Computed values

| compound | symmetry | system | functional | result |
|---|---|---|---|---|
| AlGa4BN6 | No. 146 | pressurized to 2 GPa | r2SCAN | softest optical mode frequency at q = 0 (negative if unstable) 166.1 cm-1 |
| Cu3Ti | No. 221 | - | EAM (force field) | volume 13.2 A^3/atom |